DFT results

[PBEsol] a single Co adatom at a B step (with a triangular microfacet) of Ti(0001): d_NN(Ti) at the step foot = 2.21 Å, absolute value of the Hirshfeld magnetic moment at the step's foot = 0.00 Bohr magnetons